## scandium indium selenide (Sc₃In₂Se₆) (C2/m, No. 12), (010) facet, 5.8 Å thick
r²SCAN results
electron work function: 5.1 eV

## In₆P₂As₃Sb (P4̄m2, No. 115), substitutional Sn impurity at the Sb site (SnSb), site fraction 1/4
r²SCAN results
calculated energy gap between occupied and unoccupied states: 0.000 eV